## pristine rutile TiO$_2$(110), F atom (bonded to 2 Ti of the surface) of reacted MoF6 (split into F4MoO (with O from the slab, on O and Ti) and 2 × F (on Ti)), adsorption density 0.87 nm⁻²
HSE06 ΔSCF on r²SCAN+rVV10 geometries results
remark: not checked against measurements; other products may be lower
chemical shift ΔE$_b$ of the fluorine 1s binding energy relative to fluorine bonded to molybdenum in MoF$_6$ vapour: -2.63 eV

## β-gallium oxide (space group C2/m, #12), Au$_{\mathrm{Ga}}$ center, Ga site with O coordination number 6 and average bond distance 2.00 Å, supercell moment 0 μB for charge 0, 1 μB for charge -1
HISS results
remark: the host also self-traps holes; from an extrapolated curve; such barriers missed their lab check, and real ones can be far lower
hole capture barrier E$_b$ (classical, CCD, initial charge state q = -1): 1.17 eV

## conversion of adsorbed AlH(CH3)2 and adsorbed RuF5 into adsorbed AlH(CH3)2F and adsorbed RuF4 on Al/Ru-terminated RuAl(110)
rev-vdW-DF2 results
remark: this method missed its lab check; close to its periodic image, so may depend on the cell's size; only an estimate, as no saddle converged
E$_a$ relative to separately adsorbed reactants: 0.97 eV

## O vacancy with added H and F near the interface of monoclinic HfO2(001) on amorphous SiO2, within monoclinic HfO$_2$, 0.2 Å away from interface no. 1
hybrid DFT (HSE06) results
remark: one site in one model; includes a wider rearrangement of the stack; not checked against measurements
E$_b$ relative to isolated H and F atoms (positive if bound), charge state q = -1 before and after binding: 8.27 eV

## Ti diffusion along the Σ5 (210)[001] symmetric tilt grain boundary in fcc Al
DFT (PBEsol) results
remark: the same calculation in r2SCAN missed its lab check; may depend on the cell's width
total activation energy for diffusion along [001]: 1.30 eV
total activation energy for diffusion along [1-20]: 1.42 eV
minimum activation energy over directions, referenced to bulk diffusion: -0.97 eV
segregation-corrected activation energy difference, Q$_{gb}$ + E$_{seg}$ − Q$_{bulk}$ (easiest direction): -1.09 eV

## hydrogen-passivated Si$_{0.5}$Ge$_{0.5}$(100)-2×1 surface with a single H bonded to every dimer atom, etch step (*Ge)2(*SiH)Ge• + CHF3(g) → (*Ge)2(*SiH)GeF + CHF2(g) (the dangling bond taking F from CHF3), 1.22 nm² supercell
HSE06-D3(BJ)//r²SCAN+rVV10 results
remark: its k-points omit Γ, so the gap may be too wide; one random arrangement of the alloy
theoretical thin-slab energy gap before the reaction step, taking surface states into account: 1.24 eV
highest occupied level of the slab relative to the vacuum level before reaction: -5.15 eV
LUMO level of the slab before the etch step (E$_{vac}$ = 0): -3.92 eV
theoretical HOMO–LUMO gap of the thin slab at the transition state, including surface states: 1.04 eV
theoretical electronic gap of the thin product slab (surface states included, no gas-phase products present): 2.04 eV
highest occupied energy level of the slab relative to vacuum after the reaction step and removal of any gaseous product: -5.60 eV

## otherwise unpassivated GaP(110) surface, reaction PHC(CH3)3* → PH* + H* + CH2C(CH3)2(g) (β-hydride elimination; the group's β H atom goes to a surface P atom that is bonded to its site) at two bonded surface atoms (Ga-PHC(CH3)3 and P-H), surface cell area 1.25 nm²
HSE06-D3(BJ)//r²SCAN+rVV10 results
remark: not checked against measurements
energy change of reaction, final state = separated products: 1.77 eV
energy change of reaction up to the adsorbed products: 1.21 eV
ΔE$_{des}$ of the gaseous product: 0.56 eV

## reaction NiH(tmeda)Cl* + H* → Ni(tmeda)Cl* + H2* on Al-terminated NiAl(100), tmeda: tetramethylethylenediamine
RPBE//rev-vdW-DF2 results
remark: the saddle has no imaginary mode on a rigid slab
E$_a$ relative to separately adsorbed reactants: 1.58 eV

## amorphous InGaZnO$_4$ surface with OH at an areal density of 6.9 nm⁻², Cl atom (in ClHInO; bonded to In; accepting an H bond from O) of the adsorbed product of the step O-InCl2* + H2O → O-InCl(OH)* + HCl (earlier: InCl3 monomer binds at O-H and loses Cl as HCl), adsorption density 0.86 nm⁻²
HSE06 ΔSCF on r²SCAN+rVV10 geometries results
remark: not checked against measurements; one small patch, and a learned potential made the glass; the surface is metastable, as it has a lower form; the product may have lower forms
chemical shift ΔE$_b$ of the chlorine 2p3/2 binding energy relative to chlorine bonded to indium in InCl$_3$ vapour: -2.36 eV

## α-cristobalite SiO$_2$(101) at a surface fluorine coverage of 4.9 nm⁻², Hf atom (bonded to 4 N, and to F of the surface) of intact adsorbed Hf(NEtMe)4, adsorption density 0.61 nm⁻²
r²SCAN+rVV10 results
Hf-N bond length (min): 2.00 Å
largest bond length d(Hf–N): 2.30 Å
Hf(adsorbate)-F(surface) bond distance: 2.26 Å
vertical distance above the highest heavy atom of the adsorbate-free surface: 2.0 Å

## near-interface Si dangling bond with three O neighbours in SiO$_2$/Si(001) (model 4), 3.3 Å into the amorphous SiO2 from interface 1, total charge 0, reaction: Si• + H2O → Si-OH + H
r²SCAN+rVV10 results
remark: one path at one site in one model; the bonds that change differ from those named; a higher saddle may be missing; only one step of a longer route, starting from an intermediate; not checked against measurements
E$_{TS}$ relative to neutral DB + H$_2$O(g): -0.27 eV

## gaseous Ru(allyl)2(CO), name: bis(allyl)(carbonyl)ruthenium
G0W0@ωB97X-D3(BJ)//ωB97X-D3(BJ) results
remark: not checked against measurements
IE of occupied level 7, numbered from the top with degenerate levels merged: 11.9 eV
IE of occupied level 8, numbered from the top with degenerate levels merged: 13.3 eV
IE of occupied level 9, numbered from the top with degenerate levels merged: 13.4 eV
IE of occupied level 10, numbered from the top with degenerate levels merged: 13.7 eV
IE of occupied level 11, numbered from the top with degenerate levels merged: 14.6 eV
IE of occupied level 12, numbered from the top with degenerate levels merged: 14.7 eV

## bixbyite indium oxide (space group Ia-3, #206), O$_{\mathrm{i}}$-W$_{\mathrm{In}}$ associate, ground-state configuration in each charge state
DD-r²SCAN results
remark: not checked against measurements
relaxation volume in charge state +1 with the Fermi level at the valence band maximum: 1.4 Å3
relaxation volume of the defect with charge +1, electron chemical potential at the CBM: 7.1 Å3
biaxial strain coefficient of the defect formation energy ((001) plane, tensile positive), lowest value over all orientations, charge state +1, Fermi energy at the valence-band edge: -39 meV/%
largest (most positive) strain derivative of the formation energy among defect orientations, (001) biaxial tension, charge state +1, Fermi level at the valence band maximum: -2 meV/%
strain derivative of the defect formation energy for uniaxial stress along [110] (tensile strain positive), charge state +1, E$_F$ at the VBM, minimum over defect orientations: -41 meV/%
max ∂E$_{form}$/∂ε for [110] uniaxial stress, tension positive, maximum taken over orientations, charge state q = +1, ε$_F$ = VBM: 40 meV/%

## oxidation of SiF$_3$–Ge(SiH$_3$)$_3$ (SiGe model cluster) at the Si–Ge bond by CH3COOOH(aq), stepwise oxidative pathway, 1 M etchant, 3 added explicit waters
r²SCAN-D4/SMD//B3LYP-D4 results
remark: this method missed its lab check
G(reactant complex) − G(separated reactants) at 25 °C: 25.4 kJ/mol
Gibbs free energy of the first transition state (Si-O bond formation and H transfer) relative to the separated reactants at 25 °C: 22.8 kJ/mol
relative Gibbs energy of intermediate 1 (adduct, 25 °C, separated reactants = 0): 5.1 kJ/mol
Gibbs energy at 25 °C of the second transition state, where the silicon–oxygen bond forms, referenced to infinitely separated reactants: 34.5 kJ/mol
ΔG of the second intermediate vs. separated reactants (adduct, 25 °C): 3.3 kJ/mol
Gibbs energy of the third transition state relative to the separated reactants (Ge-O forms, Si-Ge breaks and O-O breaks, 25 °C): -1.0 kJ/mol

## Ru(dmbd)(CO)$_3$* → Ru(CO)$_3$* + dmbd* over Ru(10-15), dmbd being 2,3-dimethylbutadiene, dmbd: 2,3-dimethylbutadiene
harmonic transition-state theory on optB88-vdW//rev-vdW-DF2 results
remark: the same calculation in rev-vdW-DF2 missed its lab check on barriers; it probably has a faster way to split; DFT didn't follow the whole path
lg(k$_{fwd}$/s⁻¹) at 200 °C: 7.6
lg(k$_{fwd}$/s⁻¹) at 300 °C: 8.6
lg(k$_{fwd}$/s⁻¹) at 400 °C: 9.4
log10 of the reverse rate constant in s⁻¹ at 300 °C, per site at unit coverages: -1.3

## free-standing (011) slab of polar orthorhombic (Pca21) ZrO$_2$ with 8 cation layers, 1 by 2 cell, polar axis c, positive face gains 1 F⁻ and negative face has as many O swapped out for F per 76 Å² cell
r²SCAN on r²SCAN+rVV10 geometries results
remark: not checked against measurements; includes the effect of the field from its faces' net charge; the bare film is only metastable; it may have no barrier to the lower form; only metastable
E(modified film + released H$_2$O) − E(bare film + consumed HF), per pair of charges added to the faces: -4.579 eV

## t-Hf$_{0.5}$Zr$_{0.5}$O$_2$:Gd (P42/nmc) with 12.5% Gd on the cation sublattice and 3.12% charge-compensating V_O on the O sublattice, epitaxially strained to the (001) plane of the polar phase at 0% biaxial strain, in its own lowest-energy orientation, single Hf$_{14}$Zr$_{14}$Gd$_4$O$_{62}$ SQS
DFT (PBEsol) results
remark: the same calculation in r2SCAN+rVV10 missed its lab check; the tetragonal cell is distorted, and is tetragonal only on average
film energy relative to the polar orthorhombic phase (Pca2_1) film: -6.2 meV per formula unit

## Ge(100)(2×1)-F, one F atop each dimer atom, etch step (*Ge)2GeF2 + F(g) → (*Ge)GeF3 + *Ge• (F• breaking the Ge-Ge back bond; once the site has reacted with 1 F2), surface unit cell of 1.28 nm²
r²SCAN+rVV10 results
remark: its electronic state is in doubt
ΔE$_{ZPE}$ for the reaction, from isolated reactants to product: 0.05 eV

## amorphous gallium zinc oxide with an atomic Ga:Zn ratio of 1:5, O atom (bonded to 5 Zn; 2.00 Å from the defect) at an O vacancy (charge +2; the missing O was bonded to 4 Zn; nearest metals Zn at 1.9 Å, Zn at 2.0 Å, Zn at 2.3 Å, Zn at 2.4 Å and Ga at 2.9 Å)
DFT (r2SCAN) results
remark: not checked against measurements; a learned potential made the glass; without the cell's charged background, about 0.2 eV higher per unit of positive charge; with the core hole its sign may differ
O 1s binding energy shift without final-state effects, relative to the O average in the defect-free film: 0.04 eV
O 1s binding energy shift in the initial-state approximation, relative to the same atom without the defect: 0.32 eV

## H diffusion along the coincidence interface of Rh(111) with TiN(001), periodic interface cell with 16:11 surface cells, 4.3° between the lattices, TiN strain 2.4% × -0.8%
DFT (PBEsol) results
remark: the same calculation in r2SCAN missed its lab check; an idealized interface
E(substitutional H) − E(most stable H state there): 0.79 eV
relative energy of interstitial H, referenced to the most stable H state there: 0.00 eV

## MgO (bulk) (space group Fm-3m), etch reaction MgO(s) + 2 HCl(g) + CH3CN(g) → MgCl2(CH3CN)(g) + H2O(g)
rev-vdW-DF2//r²SCAN+rVV10 results
remark: only r2SCAN+rVV10 has a lab check's verdict
overall reaction energy per removed atom: 0.27 eV

## (10-10) face of GaN with no preadsorbed species, etch step CF3I(g) → CF3 (on 1 Ga) + I (on 1 Ga), where the CF3 is held only through its F, with no bond from its C to the surface (CF3I breaking its C-I bond), 0.99 nm² supercell
HSE06-D3(BJ)//r²SCAN+rVV10 results
remark: a far lower form of the product probably exists
theoretical post-reaction thin-slab bandgap (products adsorbed, surface states included): 1.84 eV

## Cl atom transfer from adsorbed MoCl$_2$ to the Si-terminated Mo$_5$Si$_3$(110) surface, leaving MoCl*
r²SCAN+rVV10//rev-vdW-DF2 results
remark: this method puts whole depositions too far uphill
energy of reaction with all species adsorbed separately: 0.31 eV

## third intermediate in the aqueous cleavage of the Si-N bond of Si(OSiH3)2(NH2)-NHSiH3 (a cluster model of silicon oxynitride) by HF2⁻ with NH4⁺, 3 further explicit waters, etchant at 1 mol/L, its parts already together, associative path; at this point: adduct
ωB97M-V/SMD//B3LYP-D4 results
bond order (Wiberg) of the Si–N linkage to the departing fragment: 0.45
IAO atomic charge at the Si centre: 1.85 e
IAO charge on the leaving N: -0.94 e